Simulation summary

Compound & Case & Functional & Remark & Result \\
\hline
corundum (Al2O3) & interstitial iridium atom (Ir_i), spin-polarized, total moment 0 μB at charge state +3 and 1 μB at charge state +2, not the lowest-energy structure but a metastable one at charge state +2 & DD-r2SCAN & the same atoms are lower as another defect; such values missed their lab check & relaxation energy (charge +3, from the geometry of charge +2) 1.98 eV; Huang Rhys factor (charge +3, from the geometry of charge +2) 29; effective phonon energy (charge +3, along the +3/+2 configuration coordinate) 62 meV; relaxation energy (charge +2, from the geometry of charge +3) 1.97 eV; Huang Rhys factor (charge +2, from the geometry of charge +3) 32; effective phonon energy (charge +2, along the +3/+2 configuration coordinate) 55 meV \\
w-AlN & silicon dopant on a nitrogen site (Si_N), spin magnetic moments of 2 and 3 μB in charge states +3 and +2, respectively & HISS & one charge is never the lowest (negative U); the spin is unsure; a lower electronic state was found; such values missed their lab check & relaxation energy (charge +3, from the geometry of charge +2) 1.81 eV; relaxation energy (charge +2, from the geometry of charge +3) 2.44 eV \\